Calculated properties

rev-vdW-DF2 predicts that alpha-mercurous molybdate (C2/c, no. 15) (uniaxial [001] strain of +2.4%, laterally clamped) has a calculated electronic band gap of 1.56 eV.

PBE gives LiIrF₆ (R-3, no. 148) a magnetization M of 0.25 μB per atom.

PBE predicts that MoWO6 (P4/mmm) (+1% biaxial strain in the (001) plane) (remark: without LO-TO splitting) has a highest optical phonon frequency at Γ of 918 cm-1.

EAM (force field) predicts that Co₄AgCu₃ (I4/mmm, no. 139) (+2.4% uniaxial deformation along [001]) has an energy relative to the unstrained structure of 1.395 meV/atom and a uniaxial tensile stress (negative in compression) of 1.590 GPa.